DFT results

Task: estimate the r²SCAN on HSE06 geometries result for In on Si's site next to a vacancy of Si in diamond cubic Si [Fd-3m] (charge 0, spin 1/2, about C2h symmetry, nucleus: Si with 3 Si at 2.35 to 2.38 Å and 1 In at 2.86 Å, with the most spin, mean of 2 alike) (remark: sensitive to the k-mesh; the isotropic part lacks core polarization).
Answer: isotropic HFCC of ²⁹Si -186 MHz and ²⁹Si anisotropic hyperfine parameter b (with A∥ = a + 2b) -21.3 MHz